Simulation summary

AlTaO4 (aluminum tantalate) [Pbcn, orthorhombic], temperature: 300, mass of: Ta, mass: 27.0
functional: Boltzmann equation in r2SCAN, with Ta's mass set to 27
mean lattice thermal conductivity at 300 K by the Boltzmann equation in r2SCAN, with one element's mass changed: 16.24 W/(m K)
lattice thermal conductivity in its best direction at 300 K by the Boltzmann equation in r2SCAN, with one element's mass changed: 19.28 W/(m K)
lattice thermal conductivity in its worst direction at 300 K by the Boltzmann equation in r2SCAN, with one element's mass changed: 12.77 W/(m K)
ratio of the best direction's lattice thermal conductivity to the worst's at 300 K by the Boltzmann equation in r2SCAN, with one element's mass changed: 1.51
mean lattice thermal conductivity with one isotope of each element at 300 K by the Boltzmann equation in r2SCAN, with one element's mass changed: 16.33 W/(m K)
mean width of the phonons, as a share of their frequency, at 300 K by the Boltzmann equation in r2SCAN, with one element's mass changed: 1.01 %

SrGa3Ge [I4mm]
functional: r2SCAN with the coupling to phonons
Sommerfeld coefficient γ in r2SCAN, with any correction for spin-orbit coupling: 4.16 mJ/(mol K²)

La3InTe6 [Pnnm, orthorhombic]
functional: r2SCAN+rVV10, averaged at 300 K
mean hole mass: 0.92 mₑ

Mg3Ga2Se6 [C2, monoclinic]
functional: DFT-r2SCAN
energy of formation: -1.10 eV per atom